- tetragonal Ru₄Pt₂NiAl₇ (P4mm), -0.8% [110] uniaxial strain: DFT-PBEsol volume 13 Å³ per atom
- tetragonal HgZn₂Sn₃P₆ (P4̄m2), under biaxial strain of -3% in the (001) plane: DFT-PBE volume 23 Å³ per atom